OH-terminated α-cristobalite SiO2(101), 4.9 single SiOH/nm², reaction O-H* + HfCp(NMe2)3 → O-Hf(NMe2)3* + CpH (first ligand exchange), 1.63 nm² cell / ωB97M-V//r2SCAN+rVV10 (remark: r2SCAN+rVV10 missed its lab check on barriers; a higher saddle may lie on the way) / surface reaction barrier from the adsorbed reactant, E_act 1.08 eV / ΔE‡ measured from the infinitely separated reactants -0.02 eV
H/Si(001)-(2×1), H-covered everywhere but the reaction site, reaction Si2H6(g) → Si2H5* + H* (dissociative adsorption; Si2H5 goes to the Ge atom and H to the Si atom) at the two atoms of one dimer (bare Si and bare Ge), 2.36 nm² cell / HSE06-D3(BJ)//r2SCAN+rVV10 (remark: r2SCAN+rVV10 missed its lab check on barriers) / surface reaction barrier from the adsorbed reactant, E_act 0.27 eV / ΔE‡ measured from the infinitely separated reactants -0.40 eV / reverse reaction barrier 2.05 eV / Ea,overall (largest energy increase from any state to a later one) 0.27 eV
otherwise clean GaAs(001)-c(4×4)α, reaction H* + H* → H2(g) (recombinative desorption) at the two atoms of one dimer (Ga-H and As-H), the dimer is the middle one of its block, 1.28 nm² cell / rev-vdW-DF2//r2SCAN+rVV10 (remark: r2SCAN+rVV10 missed its lab check on barriers; the surface rearranged as it relaxed) / ΔE‡ 1.18 eV / energy barrier of the reverse surface reaction, from adsorbed products 1.35 eV
Ge(111) with a monolayer of H (one on each outermost Ge atom), etch step (*Ge)3GeH + HF(g) + H2O(g) → (*Ge)3GeF + H2(g) + H2O(g) (HF replacing H, with H2O as the proton's relay), 1.25 nm² cell / rev-vdW-DF2//r2SCAN+rVV10 (remark: r2SCAN+rVV10 missed its lab check on barriers) / E(TS) − E(adsorbed reactants) 1.23 eV / transition-state energy minus the sum of the isolated reactant energies 0.59 eV / backward activation energy Ea,b (adsorbed products as reference) 1.36 eV
pristine monoclinic ZrO2(-111), etch step CH3Cl(g) → CH3 (on 1 O) + Cl (on 1 Zr) (CH3Cl breaking its C-Cl bond), 1.33 nm² cell / r2SCAN+rVV10 (remark: not checked against measurements) / forward activation barrier starting from the adsorbed reactant 1.40 eV / relative energy of the transition state, with the separated reactants as zero 0.62 eV / Ea,rev 2.11 eV / Ea,overall (largest rise from any state to a later one) 1.40 eV
silicon (100) surface, 2×1 dimer reconstruction, with one hydrogen atom on each dimer atom, reaction Si-H* + Mo(PhEt)2 → Si-Mo(PhEt)(PhEt·H)* (Mo(PhEt)2 = bis(ethylbenzene)molybdenum), 1.18 nm² cell / optB88-vdW//r2SCAN+rVV10 (remark: r2SCAN+rVV10 missed its lab check on barriers; a lower path may exist; an electron probably moves on adsorption; crowded by its periodic images; the saddle may be that of another motion) / ETS − EIS, with the adsorbed state as initial state (IS) 1.38 eV
β-Si3N4(10-10) with 4.5 NH2 and 4.5 NH per nm², etch step (*N)2SiF2 + HF(g) + NH3(g) → (*N)SiF3 + *NH + NH3(g) (HF breaking the Si-N back bond, with NH3 as the proton's relay; once the site has reacted with 1 HF), 1.32 nm² cell / RPBE//r2SCAN+rVV10 (remark: r2SCAN+rVV10 missed its lab check on barriers; a higher saddle may lie on the way; a lower path may exist; the saddle covers only part of the step) / forward activation barrier starting from the adsorbed reactant 1.31 eV / relative energy of the transition state, with the separated reactants as zero 0.65 eV / transition-state energy relative to the adsorbed products 1.32 eV
GaN (10-10) surface, otherwise clean, reaction Zn(C2H5)2(g) + NH2* → NH(ZnC2H5)* + C2H6(g) (exchange with a surface group; the two bonds swap partners) at a surface Ga atom, a neighbouring N bears H, 1.32 nm² cell / r2SCAN+rVV10 (remark: not checked against measurements; a barrierless path may exist; a higher saddle may lie on the way; the saddle covers only a later part of the step) / Ea (relative to the path's starting point) 1.42 eV / ΔE‡ measured from the infinitely separated reactants -1.67 eV / energy barrier of the reverse surface reaction, from adsorbed products 0.43 eV
Co(0001) (clean surface), reaction Ru(tmm)(CO)3 → C7H5O3Ru* + H* (by C-H scission; Ru(tmm)(CO)3 = tricarbonyl(trimethylenemethane)ruthenium), 0.84 nm² cell / RPBE//r2SCAN+rVV10 (remark: r2SCAN+rVV10 missed its lab check on barriers; the adsorbed molecule has a nearly broken bond) / ETS − EIS, with the adsorbed state as initial state (IS) 0.74 eV
m-HfO2(-111) with surface hydroxyls present as bridging OH (2.3 nm⁻²) and terminal OH (2.3 nm⁻²), reaction O-H* + SiMe3(NMe2) → O-SiMe3* + HNMe2 (SiMe3(NMe2) = (dimethylamino)trimethylsilane), 1.31 nm² cell / HSE06-D3(BJ)//r2SCAN+rVV10 (remark: r2SCAN+rVV10 missed its lab check on barriers; the adsorbed and transition states count from slightly different forms of the surface; the reference surface relaxed to a lower form) / ETS − EIS, with the adsorbed state as initial state (IS) 0.77 eV
bare TiN(100), reaction [C4H9N]H* + Ru(EtCp)2 → [C4H9N]Ru(EtCp)* + EtCpH (Ru(EtCp)2 = bis(ethylcyclopentadienyl)ruthenium) at a full inhibitor layer of butylamine (bound by BuNH2 → C4H10N* + ½ H2; 5.6 per nm²), 1.78 nm² cell / r2SCAN+rVV10 (remark: not checked against measurements; a structure isn't fully relaxed; from a constrained structure, not a true saddle; its electronic state is in doubt) / ETS − EIS, with the adsorbed state as initial state (IS) 7.30 eV
a-Al2O3, reaction Al-O + H2S → Al-SH + H-O of one molecule with one Al-O bond, at one 1.82 Å bond picked as typical, with the attacked Al bonded to 5 O, and the leaving O to 3 Al at angles of 118° and 132° to the bond / PBE0-D3(BJ) on r2SCAN+rVV10 geometries (remark: barely checked against measurements; a learned potential made the glass; other bonds change too; probably about 0.2 eV too low, to judge by coupled cluster on molecules; the search is unsure in glasses with a metal; the attacked bond doesn't fully break) / energy barrier relative to the most stable pre-reaction complex at the bond 0.19 eV
Cu(111) (clean surface), reaction C5H9O2* + H2O → tBuCOOH + OH* at a full inhibitor layer of pivalic acid (bound by tBuCOOH → C5H9O2* + ½ H2; 3.4 per nm²), 1.48 nm² cell / optB88-vdW//r2SCAN+rVV10 (remark: r2SCAN+rVV10 missed its lab check on layers' densities and losses; a higher saddle may lie on the way) / ETS − EIS, with the adsorbed state as initial state (IS) 0.76 eV / transition-state level, with the zero of energy at the separated reactants -0.28 eV
bare wurtzite ZnO(10-10), reaction Hf(NMe2)4 → Hf(NMe2)3* + NMe2* (dissociative adsorption), 1.34 nm² cell / r2SCAN+rVV10 (remark: this method missed its lab check on barriers; a higher saddle may lie on the way; crowded by its periodic images; the saddle covers only a later part of the step) / surface reaction barrier from the adsorbed reactant, E_act 0.21 eV / ΔE‡ measured from the infinitely separated reactants -3.79 eV / reverse reaction barrier 0.10 eV
bare Nb(110), etch step SF6(g) → 5 F (each on 3 Nb) + SF (on 3 Nb) (SF6 breaking its S-F bond), 1.23 nm² cell / RPBE//r2SCAN+rVV10 (remark: not checked against measurements) / forward activation barrier starting from the adsorbed reactant 0.13 eV / relative energy of the transition state, with the separated reactants as zero 0.28 eV / Ea,rev 13.90 eV / Ea,overall (largest rise from any state to a later one) 0.28 eV
MoF6-reacted AlN(0001) (N-H* → N-MoF5*, HF byproduct) with an initial termination of NH2 on 3/4 and NH3 on 1/4 of the top Al sites, reaction MoF5* + H2 → MoHF4* + HF, 1.00 nm² cell / optB88-vdW//r2SCAN+rVV10 (remark: not checked against measurements; a lower path may exist; the polar slab has an unscreened field; the precursor's own reaction is doubtful; the reference surface relaxed to a lower form) / ETS − EIS, with the adsorbed state as initial state (IS) 1.36 eV / transition-state level, with the zero of energy at the separated reactants 1.25 eV